PBEsol ΔSCF on r2SCAN geometries run on monoclinic HfO2 (P21/c), Zr on Hf's site next to interstitial N, charge +1, atom: Zr with 7 O at 2.12 to 2.23 Å and 1 N at 2.16 Å, part of the defect (remark: such values missed their lab check, which had only other elements) finished: Zr 3d core-level shift with respect to Zr_Hf in the 0 charge state = -0.03 eV
r2SCAN ΔSCF on HSE06 geometries run on (100)-oriented orthorhombic Hf0.5Zr0.5O2 on amorphous SiO2, Zr atom (bonded to 7 O at 2.10 to 2.27 Å; 2.8 Å from the defect's centre; 4.1 Å into the orthorhombic Hf0.5Zr0.5O2 from the interface) at interstitial H (charge +1; 3.9 Å into the orthorhombic Hf0.5Zr0.5O2 from the interface) in a stack (remark: atoms' shifts narrowly missed their lab check; one small model of the interface; the alloy is an ordered stand-in) finished: ΔEB(Zr 3d) relative to the mean defect-free o-Hf0.5Zr0.5O2 line = 0.31 eV